At the harmonic transition-state theory on rev-vdW-DF2 level, the MoI3–I bond-breaking step MoI4* → MoI3* + I* on Si-terminated t-MoSi2(112) with 6.5 CH3 nm⁻² preadsorbed (surface cell area 1.24 nm²) (remark: this method missed its lab check on clean surfaces' barriers; the layer has a lower arrangement that the search missed; the barrier may be far too high, as the path may not begin at the reactant's lowest pose; the surface itself rearranges; the layer rearranges into a higher form than its reference, and a lower one may exist; close to its periodic image, so may depend on the cell's size; may include a further rebuilding of the surface; getting through the layer probably has a higher barrier; may be too fast, as any rise to the separated fragments isn't counted) shows a base-10 logarithm of the reaction probability per incident gas molecule at 300 °C, if not blocked by the layer of -10.5.
At the harmonic transition-state theory on r²SCAN+rVV10//rev-vdW-DF2 level, the reaction Ru(EtCp)2* → Ru(EtCp)* + (EtCp)* on Ru(10-15) precovered with 5.9 O per nm² (surface cell area 1.69 nm²) (remark: the same calculation in rev-vdW-DF2 missed its lab check on clean surfaces' barriers; the layer rearranges into a higher form than its reference, and a lower one may exist; the search may have missed a lower arrangement of the layer; may be too fast, as any rise to the separated fragments isn't counted) shows a base-10 logarithm of the reaction probability per incident gas molecule at 300 °C, if not blocked by the layer of 0.0.
At the harmonic transition-state theory on r²SCAN+rVV10//rev-vdW-DF2 level, the reaction Ti(CH3)2Cp2* → Ti(CH2)(CH3)Cp2* + H* on Si-terminated C54-TiSi2(111) precovered with 17.6 Ti per nm² (surface cell area 1.82 nm²) (remark: the same calculation in rev-vdW-DF2 missed its lab check on clean surfaces' barriers; the program warned about an electronic state; may be too fast, as any rise to the separated fragments isn't counted) shows a reactive sticking coefficient at 300 °C (log10) of 0.0.
At the harmonic transition-state theory on RPBE//rev-vdW-DF2 level, dissociation of adsorbed SiH3Cl into SiH2Cl* and H* on Si-terminated NiSi2(111) bearing 7.8 CO per nm² (surface cell area 1.15 nm²) (remark: the layer has a lower arrangement that the search missed; the surface itself rearranges; counts from the reactant's rearranged layer; the layer is metastable) shows a base-10 logarithm of the reaction probability per incident gas molecule at 300 °C, if not blocked by the layer of -17.1.
According to harmonic transition-state theory on optB88-vdW//rev-vdW-DF2, the reaction SiH3CH3* → CH3* + SiH3* on Ru/Si-terminated CsCl-type RuSi(110) precovered with 8.2 CH3 per nm² (0.97 nm² cell) (remark: the same calculation in rev-vdW-DF2 missed its lab check on clean surfaces' barriers; the saddle has no imaginary mode on a rigid slab; the surface itself rearranges; the layer rearranges into a higher form than its reference, and a lower one may exist; the saddle is mainly another motion than the bond's breaking) has a base-10 logarithm of the reaction probability per incident gas molecule at 300 °C, if not blocked by the layer of -22.6.
At the harmonic transition-state theory on RPBE//rev-vdW-DF2 level, Si3H8(ads) → SiH3SiH2(ads) + SiH3(ads) on Si-terminated WSi2(112) (tetragonal phase) precovered with 14.5×10¹⁴ F atoms/cm² (surface cell area 1.24 nm²) (remark: the layer has a lower arrangement that the search missed; the surface itself rearranges; counts from the reactant's rearranged layer; may include a further rebuilding of the surface; a lower path may have been missed; only an estimate, as no saddle converged) shows a base-10 logarithm of the reaction probability per incident gas molecule at 300 °C, if not blocked by the layer of -42.0.
At the harmonic transition-state theory on RPBE//rev-vdW-DF2 level, the reaction AlCl3* → AlCl2* + Cl* on Al/Rh-terminated RhAl(110) precovered with 15.8 Rh per nm² (1.01 nm² cell) (remark: may be too fast, as any rise to the separated fragments isn't counted) shows a reactive sticking coefficient at 300 °C (log10) of 0.0.
At the harmonic transition-state theory on rev-vdW-DF2 level, the reaction Mo(C6H6)2* → Mo(cyclo[CCHCHCHCHCH])(C6H6)* + H* on Mo(321) precovered with 10.8 O per nm² (surface cell area 1.67 nm²) (remark: this method missed its lab check on clean surfaces' barriers; any barrier to entering the layer is left out; may be too fast, as any rise to the separated fragments isn't counted) shows a base-10 logarithm of the reaction probability per incident gas molecule at 300 °C, if not blocked by the layer of 0.0.
According to harmonic transition-state theory on rev-vdW-DF2, adsorbed Al(CH3)3 splitting into adsorbed Al(CH3)2 and adsorbed CH3 on the Al-terminated (100) facet of RuAl, precovered with 11.2 CO nm⁻² (surface cell area 1.07 nm²) (remark: this method missed its lab check on clean surfaces' barriers; the surface itself rearranges; the layer rearranges into a higher form than its reference, and a lower one may exist; the path may rise further; only an estimate, as no saddle converged) has a base-10 logarithm of the reaction probability per incident gas molecule at 300 °C, if not blocked by the layer of -42.9.
At the harmonic transition-state theory on optB88-vdW//rev-vdW-DF2 level, the reaction SiH4* → SiH3* + H* on Co/Si-terminated CoSi(100) precovered with 2.6 acac per nm² (1.56 nm² cell, acac: acetylacetonate) (remark: the same calculation in rev-vdW-DF2 missed its lab check on clean surfaces' barriers; the barrier may be too high, as the path starts above the reactants' lowest state; any barrier to entering the layer is left out) shows a base-10 logarithm of the reaction probability per incident gas molecule at 300 °C, if not blocked by the layer of -0.6.
According to harmonic transition-state theory on r²SCAN+rVV10//rev-vdW-DF2, H transfer to the surface (SiHCl3* → SiCl3* + H*) on the Si-terminated NbSi2(10-12) slab with a preadsorbed Br layer of 6.5 atoms nm⁻² (surface cell area 1.53 nm²) (remark: the same calculation in rev-vdW-DF2 missed its lab check on clean surfaces' barriers; the barrier may be too high, as the path starts above the reactants' lowest state; the surface itself rearranges; the layer rearranges into a higher form than its reference, and a lower one may exist; may be too fast, as any rise to the separated fragments isn't counted) has a base-10 logarithm of the reaction probability per incident gas molecule at 300 °C, if not blocked by the layer of -13.9.
According to harmonic transition-state theory on rev-vdW-DF2, the splitting of surface-bound HCOOH into surface-bound COOH and one hydrogen adatom on iridium (211) precovered with methylcyclopentadienyl at an areal density of 1.6 nm⁻² (surface cell area 1.82 nm²) (remark: this method missed its lab check on clean surfaces' barriers; any barrier to entering the layer is left out) has a base-10 logarithm of the reaction probability per incident gas molecule at 300 °C, if not blocked by the layer of 0.0.
At the harmonic transition-state theory on optB88-vdW//rev-vdW-DF2 level, the reaction Pt(CH3)3(Cp)* → Pt(CH2)(CH3)2(Cp)* + H* on Si-terminated PtSi(011) (axes b < a < c) precovered with 2.5 H per nm² (surface cell area 1.58 nm²) (remark: the same calculation in rev-vdW-DF2 missed its lab check on clean surfaces' barriers; any barrier to entering the layer is left out; may be too fast, as any rise to the separated fragments isn't counted) shows a base-10 logarithm of the reaction probability per incident gas molecule at 300 °C, if not blocked by the layer of -6.9.
According to harmonic transition-state theory on RPBE//rev-vdW-DF2, the splitting of surface-bound CH3CH2I into surface-bound CH2CH2I and one hydrogen adatom on rhodium (111) precovered with methylcyclopentadienyl at an areal density of 1.9 nm⁻² (surface cell area 1.57 nm²) (remark: any barrier to entering the layer is left out; only an estimate, as no saddle converged; may be too fast, as any rise to the separated fragments isn't counted; a reactant or product has no intact minimum; further bonds break past the saddle) has a base-10 logarithm of the reaction probability per incident gas molecule at 300 °C, if not blocked by the layer of -15.5.
At the harmonic transition-state theory on r²SCAN+rVV10//rev-vdW-DF2 level, the reaction TiI4* → TiI3* + I* on Al-terminated γ-TiAl(110) precovered with 17.5 Al per nm² (surface cell area 1.37 nm²) (remark: the same calculation in rev-vdW-DF2 missed its lab check on clean surfaces' barriers; the energy of spin polarization is rev-vdW-DF2's; the slab's lower magnetic state isn't used; may be too fast, as any rise to the separated fragments isn't counted; DFT didn't follow the whole path) shows a reactive sticking coefficient at 300 °C (log10) of 0.0.
At the harmonic transition-state theory on optB88-vdW//rev-vdW-DF2 level, the reaction AlH3(N(CH3)3)* → AlH3* + N(CH3)3* on Al/Sc-terminated Al3Sc(111) precovered with 3.4 N(CH3)2 per nm² (surface cell area 1.16 nm²) (remark: the same calculation in rev-vdW-DF2 missed its lab check on clean surfaces' barriers; the layer rearranges into a higher form than its reference, and a lower one may exist; only an estimate, as no saddle converged; may be too fast, as any rise to the separated fragments isn't counted) shows a base-10 logarithm of the reaction probability per incident gas molecule at 300 °C, if not blocked by the layer of -2.9.